At the r²SCAN+rVV10 level, amorphous HfO2 with 6.7 OH per nm², after replacing 0.8 OH per nm² by F (1.20 nm² cell) (remark: from a provisional projection; one patch of a glass that a learned potential made) shows an initial mean ICOHP of intact Hf–O backbonds, surface Hf later bonded to 1 added F of -4.06 eV and a mean ICOHP of the intact Hf–O back bonds after modification, for surface Hf bonded to 1 added F of -4.12 eV.
At the r²SCAN+rVV10 level, amorphous InGaZnO₄ with 6.0 HBr nm⁻² adsorbed on the clean surface (1.16 nm² supercell) (remark: a rebuilt layer, which a real surface needn't reach; from a provisional projection; one patch of a glass that a learned potential made) shows an average ICOHP of uncleaved zinc–oxygen back bonds before the surface is modified (raised surface Zn with 3 added Br attached) of -2.58 eV and an average ICOHP of the intact Zn–O back bonds after modification for a lifted surface Zn atom bonded to 3 added Br of -1.20 eV.
According to r²SCAN+rVV10, hydroxylated wurtzite ZnO(0001) with 5.6 bridging OH per nm², after adsorbing 3.7 HF per nm² (1.08 nm² supercell) (remark: a rebuilt layer, which a real surface needn't reach; from a provisional projection; the polar slab has an unscreened field) has an initial mean ICOHP of intact Zn–O backbonds, surface Zn later bonded to 1 added F of -1.90 eV and a mean ICOHP of the intact Zn–O back bonds after modification, for surface Zn bonded to 1 added F of -1.94 eV.